| crystal | system | method | remark | integral adsorption energy per H atom relative to ½ H2(g), negative if exothermic [eV] |
|---|---|---|---|---|
| layer of atomic H on the (100) facet of Cu | H coverage of 15.4 atoms/nm² | RPBE on rescaled rev-vdW-DF2 geometries | the same calculation in rev-vdW-DF2 missed its lab check on pure metals | 0.12 |
| atomic H adsorbed as a layer on the Si- and Ti-terminated (0001) face of Ti5Si3 | H coverage of 10.4 atoms/nm² | RPBE on rescaled rev-vdW-DF2 geometries | the same calculation in rev-vdW-DF2 missed its lab check on pure metals | -0.22 |
| a layer of atomic H on the Si-terminated Mo3Si(110) surface | 10.3 H atoms/nm² | r2SCAN+rVV10 on rescaled rev-vdW-DF2 geometries | the same calculation in rev-vdW-DF2 missed its lab check on pure metals | -0.18 |
| layer of H atoms adsorbed on stepped Ir(211) | H coverage of 15.1 atoms/nm² | RPBE on rescaled rev-vdW-DF2 geometries | the same calculation in rev-vdW-DF2 missed its lab check on pure metals | -0.43 |